Pr2Nd3PuN6 (C2/m) by r²SCAN => E_form -1.56 eV per atom
Pd-Zn-In compound Pd2ZnIn2 (P-3m1) by r²SCAN => E_form -0.53 eV per atom
radium zinc niobium oxide Ra3ZnNb2O9 (P-3m1) by r²SCAN => E_form -2.92 eV per atom
potassium gold sulfide KAuS2 (P4/mbm) by r2SCAN+rVV10 => E_form -0.69 eV per atom